Calculations on Ba2Y2TeSe3H2 in Fmmm with DFT-r2SCAN yield an E_form of -1.7 eV atom⁻¹.
With r2SCAN+D3(BJ)-ATM, we obtain for Cu4Y in #139 an E_form of -0.1 eV atom⁻¹.
Calculations on RhZn in Pm-3m with DFT-r2SCAN yield an E_form of -0.4 eV atom⁻¹.
With optB86b-vdW, we obtain for Cu2Ni5Co3 in #156 (remark: doubtful: it includes the strain energy of another functional's geometry) an E_form of 0.0 eV atom⁻¹.
With DFT-PBEsol, we obtain for Ti5Mo3Al4N4 in P3m1 an E_form of -0.9 eV atom⁻¹.
With SOGGA, we obtain for Ta8PdPt in P-1 an E_form of -0.2 eV atom⁻¹.
Calculations on TaTlCsCl6 in #156 with DFT-PBEsol yield an E_form of -1.4 eV atom⁻¹.
Calculations on Al5Rh4Ru in #123 with PET-MAD-S 1.6 (machine-learned potential) yield an E_form of -1.1 eV atom⁻¹.
With MACE-MPA-0 (machine-learned potential), we obtain for ZnCdO2 in #36 an E_form of -1.3 eV atom⁻¹.
Calculations on Ag2RhF8 in #12 with r2SCAN-L (remark: doubtful: it includes the strain energy of another functional's geometry) yield an E_form of -1.4 eV atom⁻¹.
Calculations on Ga3In3Zn2Sr2 in #5 with DFT-HSE06 yield an E_form of -0.4 eV atom⁻¹.
Calculations on TiZnGa in P-6m2 with PET-OMat-S (machine-learned potential) yield an E_form of -0.3 eV atom⁻¹.
Calculations on Ca2LaY in P4mm with MS-PBEl (remark: doubtful: it includes the strain energy of another functional's geometry) yield an E_form of 0.1 eV atom⁻¹.
With DFT (LDA), we obtain for Ga6Te5Se in #8 (remark: doubtful: it includes the strain energy of another functional's geometry) an E_form of -0.3 eV atom⁻¹.
Calculations on BaAu2AgGa in I-4m2 with r2SCAN+SOC (remark: doubtful: it includes the strain energy of another functional's geometry) yield an E_form of -0.5 eV atom⁻¹.
With DFT-PBEsol, we obtain for CdMgTe2 in #8 an E_form of -0.6 eV atom⁻¹.
Calculations on Ti4AuN3 in P63/mmc with PET-OMat-S (machine-learned potential) yield an E_form of -1.5 eV atom⁻¹.
Calculations on GaY4LaSe4 in #8 with PET-OMAD-S (machine-learned potential) yield an E_form of -1.7 eV atom⁻¹.
Calculations on AlPd2Y2 in #127 with DFT-r2SCAN yield an E_form of -0.9 eV atom⁻¹.
Calculations on Mn7Zr6 in #166 with DFT-r2SCAN yield an E_form of 0.1 eV atom⁻¹.
With PET-OMat-S (machine-learned potential), we obtain for In2Au3Pd in #12 an E_form of -0.2 eV atom⁻¹.
With r2SCAN+rVV10, we obtain for Sb6STe8 in #8 (remark: doubtful: it includes the strain energy of another functional's geometry) an E_form of -0.1 eV atom⁻¹.
With DFT-HSE06, we obtain for WTaTi in #156 (remark: doubtful: it includes the strain energy of another functional's geometry) an E_form of 0.0 eV atom⁻¹.
Calculations on Mo2TaC2 in #127 with DFT (LDA) (remark: doubtful: it includes the strain energy of another functional's geometry) yield an E_form of 0.1 eV atom⁻¹.
With AM05, we obtain for In5AlP4Sb2 in Cm (remark: doubtful: it includes the strain energy of another functional's geometry) an E_form of -0.2 eV atom⁻¹.
With DFT-r2SCAN, we obtain for YFeIrSi2 in I-4m2 an E_form of -0.9 eV atom⁻¹.
With WC, we obtain for NbTiGe in #129 (remark: doubtful: it includes the strain energy of another functional's geometry) an E_form of -0.5 eV atom⁻¹.
With DFT-PBEsol, we obtain for TiZrThO6 in #8 an E_form of -3.5 eV atom⁻¹.
Calculations on Ni4PtFeMn4 in #83 with DFT-HSE06 (remark: doubtful: it includes the strain energy of another functional's geometry) yield an E_form of -0.4 eV atom⁻¹.
Calculations on Mn10B4GaGe in #97 with DFT-PBEsol yield an E_form of -0.3 eV atom⁻¹.
With DFT-PBEsol, we obtain for Ni2TbSi2 in #139 an E_form of -0.9 eV atom⁻¹.
Calculations on NiC2N2SeS in #8 with BEEF-vdW yield an E_form of 0.2 eV atom⁻¹.